First-principles data

We ran ωB97M-V/SMD//B3LYP-D4 on Si–Br bond cleavage by F⁻ in SiH2(SiH3)–Br (a cluster model of halogen-etched silicon) in aqueous solution (associative attack at 1 molar etchant, with 3 more water molecules included explicitly) (remark: this method missed its lab check; no saddle was found, so a constrained structure stands in for it) and found that its ΔG‡(TS2) with respect to the separated reactants for Si–Br bond scission at 25 °C is -34.5 kJ/mol.

When F⁻ attack on the Si-Si bond of SiH3-SiH3 in aqueous solution (silicon cluster model) (A-type (associative) path, +1 explicit H2O, 1 M etchant) is calculated with DLPNO-CCSD(T)/CBS//B3LYP-D4 plus ωB97M-V/SMD solvation (remark: this method missed its lab check; no saddle was found, so a constrained structure stands in for it; in ωB97M-V/SMD it lies below a neighboring minimum, so is no barrier from that side; with so few waters the separated reactants lie too high, so the etchant seems too reactive), the Gibbs free energy of TS2 (Si–Si bond cleavage) relative to the separated reactants at 25 °C is 41.1 kJ/mol.

We ran LC-ωPBE-D3(BJ)/SMD//B3LYP-D4 on the H3O⁺-assisted cleavage of the Si–N bond of Si(NHSiH3)2F-NHSiH3 (a Si3N4 model cluster) by HF in water (explicit solvation by 3 extra waters, 1 molar etchant in preassociated form, associative channel) (remark: this method missed its lab check; in ωB97M-V/SMD it lies below a neighboring minimum, so is no barrier from that side) and found that its Gibbs free energy change from the isolated reactants to the second transition state (hydrogen transfer) at 25 °C is -14.5 kJ/mol.

When the breaking of the Si-Ge bond in a cluster model of SiGe, SiH2F-GeH3, on reaction with F⁻ in the aqueous phase (associative attack at 1 molar etchant, with 3 more water molecules included explicitly) is calculated with ωB97M-V/C-PCM//B3LYP-D4 (remark: this method missed its lab check), the ΔG‡(TS2) with respect to the separated reactants for Si–Ge bond scission at 25 °C is 25.8 kJ/mol and the second-intermediate free energy referenced to the free reactants (bond broken, entering group bonded to the centre, 25 °C) is 17.0 kJ/mol.

When the SiH3-SiH3/HF2⁻ etch reaction (silicon cluster model, Si-Si bond breaking, aqueous) (associative attack at 1 molar etchant, with 2 more water molecules included explicitly) is calculated with PBE0-D3(BJ)/SMD//B3LYP-D4 (remark: this method missed its lab check; no saddle was found, so a constrained structure stands in for it), the Gibbs free energy of TS2 (Si–Si bond cleavage) relative to the separated reactants at 25 °C is 99.9 kJ/mol.

We ran r2SCAN-D4/SMD//B3LYP-D4 on the Zr-N bond-breaking reaction in wet etching of an oxidized zirconium nitride surface (modeled as the cluster ZrF3-NHZr(OH)3) by aqueous HF2⁻ (extra explicit waters: 3, etchant: 1 M, path: new group binds to the metal first) (remark: this method missed its lab check; includes the metal's uptake of water; the metal may hold too few waters; forms with a further bridge, which can be much lower, were left out) and found that its relative free energy of TS2 at 25 °C (Zr-F bond formation, separated reactants taken as zero) is -181.2 kJ/mol and its Gibbs free energy of TS3 (Zr-N bond cleavage) relative to the separated reactants at 25 °C is -178.5 kJ/mol.

When acid hydrolysis of the Si–C bond in the low-k organosilicate cluster model Si(CH3)(OH)2-CH3 by aqueous H3O⁺ (with 3 extra water molecules treated explicitly, 1 mol L⁻¹ etchant, via a dissociative pathway) is calculated with ωB97M-V/SMD//B3LYP-D4 (remark: this method missed its lab check; no saddle was found, so a constrained structure stands in for it; probably too high, as the hydronium must stay beside the bond), the relative free energy of TS2 at 25 °C (Si-O bond formation, separated reactants taken as zero) is 114.9 kJ/mol.

We ran PBE0-D3(BJ)/SMD//B3LYP-D4 on the aqueous cleavage of the Si-O bond of SiF-O at a bridgehead of the cage Si(OSiH2O)3SiH (a cluster model of SiO2) by HF (associative attack at 1 molar etchant, with 3 more water molecules included explicitly) (remark: this method missed its lab check; in ωB97M-V/SMD it lies below a neighboring minimum, so is no barrier from that side) and found that its Gibbs free energy change from the isolated reactants to the second transition state (hydrogen transfer) at 25 °C is 40.7 kJ/mol.

We ran ωB97M-V/SMD//B3LYP-D4 on aqueous-phase scission of the gallium–phosphorus bond in Ga(OH)2(H2O)-PH2 (a molecular model for GaP) by H3PO4 (extra explicit waters: 3, etchant: 1 M, path: new group binds to the metal first) (remark: this method missed its lab check; includes the metal's uptake of water; the metal may hold too few waters) and found that its Gibbs free energy change from the isolated reactants to the second transition state (hydrogen transfer) at 25 °C is 29.9 kJ/mol.

We ran PBE0-D3(BJ)/SMD//B3LYP-D4 on the aqueous cleavage of the Si-C bond of SiF3-CH3 (a cluster model of a low-k organosilicate) by F⁻ (1 further explicit water, etchant at 1 mol/L, associative path) (remark: this method missed its lab check; with so few waters the separated reactants lie too high, so the etchant seems too reactive) and found that its relative free energy of TS2 at 25 °C (Si-O bond formation, separated reactants taken as zero) is 0.3 kJ/mol.

We ran ωB97M-V/C-PCM//B3LYP-D4 on the aqueous cleavage of the Si-O bond of SiF3-OHf(OH)3 (a cluster model of a silicate of Hf) by water (helped by H3PO4) (3 further explicit waters, etchant at 1 mol/L, associative path) (remark: this method missed its lab check; in ωB97M-V/SMD it lies below a neighboring minimum, so is no barrier from that side; includes the metal's uptake of water; the metal may hold too few waters; forms with a further bridge, which can be much lower, were left out) and found that its Gibbs free energy change from the isolated reactants to the second transition state (hydrogen transfer) at 25 °C is -51.8 kJ/mol and its ΔG(isolated reactants → H-transfer TS4) at 25 °C is -42.7 kJ/mol.

When aqueous-phase scission of the silicon–oxygen bond in Si(OSiH3)(OH)2-OSiH3 (a molecular model for SiO2) by H3PO4 (associative attack at 1 molar etchant, with 4 more water molecules included explicitly) is calculated with r2SCAN-D4/SMD//B3LYP-D4 (remark: this method missed its lab check; in ωB97M-V/SMD it lies below a neighboring minimum, so is no barrier from that side), the Gibbs free energy change from the isolated reactants to the second transition state (hydrogen transfer) at 25 °C is 60.5 kJ/mol and the Gibbs free energy of TS3 (Si-O bond cleavage) relative to the separated reactants at 25 °C is 66.9 kJ/mol.